DFT results

ωB97M-V/SMD//B3LYP-D4 run on Ge(OH)₃–NHGe(OH)₃ molecule in water, before the bond indicated by the dash is attacked finished: Ge-N Wiberg bond order (bond to the leaving group) = 0.82, intrinsic atomic orbital (IAO) charge on the Ge center = 1.75 e, net atomic charge of the leaving N from IAO population analysis = -1.10 e, highest occupied orbital eigenvalue ε_H = -10.398 eV, lowest unoccupied MO energy (orbital may be spatially diffuse) = 0.372 eV
ωB97M-V/SMD//B3LYP-D4 run on third transition state in the aqueous cleavage of the Ge-N bond of Ge(OH)3-NHGeH3 (a cluster model of germanium oxynitride) by F⁻, 3 further explicit waters, etchant at 1 mol/L, associative path; at this point: H transfer finished: Ge-N Wiberg bond order (bond to the leaving group) = 0.45, intrinsic atomic orbital (IAO) charge on the Ge center = 1.70 e, net atomic charge of the leaving N from IAO population analysis = -0.87 e